First-principles data

near-interface N_O plus H in an a-SiO₂/a-InGaZnO₄ stack, 1.3 Å into the a-InGaZnO₄ from interface 1 / HSE06 hybrid DFT (remark: one site in one model; shallow levels aren't counted; the passivant doesn't stay bonded at the defect; includes a wider rearrangement of the stack; a more oxidized form may be more stable) / stable charge with the Fermi level at the VBM of amorphous InGaZnO4 6 e / stable charge with the Fermi level at the CBM of amorphous InGaZnO4 0.00 e